Simulation summary

sphalerite (ZnS), sulfur antisite on the zinc site, q = +2
functional: r2SCAN
remark: such values missed their lab check, which had only other elements
initial-state S 2p BE shift vs. pristine bulk (one atom, 0.8 Å from defect center): 2.52 eV
initial-state S 2p BE shift vs. pristine bulk (one atom, 1.5 Å from defect center): 2.34 eV
initial-state S 2p BE shift vs. pristine bulk (one atom, 2.9 Å from defect center): 1.84 eV
initial-state ΔEB(S 2p), defective minus perfect crystal, for a single atom 3.1 Å from the defect centre (lower signed value of 2 site types there): 0.33 eV
initial-state ΔEB(S 2p) w.r.t. perfect crystal (one atom at r = 3.1 Å from defect center, higher-valued of 2 site types at this r): 0.84 eV
initial-state Zn 2p core-level shift (CLS) in binding energy vs. pristine bulk, mean over 2 atoms 3.6 Å from the defect centre: 1.30 eV